EV93 gives a neutral vacancy on the O sublattice in RbMgBO₃ (P2₁3, No. 198) (24-atom cell) a median optical transition energy of 11.34 eV. HSE gives SrLu2F8 (C2/m) a median optical transition energy of 15.30 eV. r²SCAN gives lead hafnium oxide (R-3c, No. 167) a median optical transition energy of 6.869 eV. r²SCAN predicts that RbC3O3 (C2/m) has a median optical transition energy of 1.743 eV. mBJ gives benitoite-type BaSi₄O₉ a median optical transition energy of 15.69 eV. M08-HX gives ordered AgBS₀.₅Se₁.₅ (P1, No. 1) a median optical transition energy of 8.378 eV. HSEsol gives stannite copper cadmium germanium sulfide a median optical transition energy of 6.001 eV. N12 gives Cs2LiAgBr4 (P4mm) a median optical transition energy of 8.020 eV. HSE gives ordered Ba₀.₅Sr₀.₅SnF₆ (R-3m, No. 166) a median optical transition energy of 16.32 eV. GGA-PBEsol predicts that LaCuS2 (R-3m) has a median optical transition energy of 5.255 eV. LDA predicts that CaAgAuSiS₄ (C2, No. 5) has a median optical transition energy of 5.021 eV. r²SCAN gives KAu2PSe4 (I222) a median optical transition energy of 4.910 eV. r²SCAN predicts that iridium diphosphide (P2₁/c, No. 14) has a median optical transition energy of 4.497 eV. MN15 gives Mg3SnSTeSe2 (Cm) a median optical transition energy of 6.227 eV. r²SCAN gives Lu₄Te₃SO₃ (C2, No. 5) (remark: doubtful: the k-mesh, or the interpolation on it, may be too coarse) a median optical transition energy of 1.967 eV. GGA-PBEsol predicts that Ca₆SbP₅ (P31m, No. 157) has a median optical transition energy of 3.411 eV and an enthalpy of mixing ΔH_mix from the P-62m end members CaP and CaSb of 40.03 meV/atom.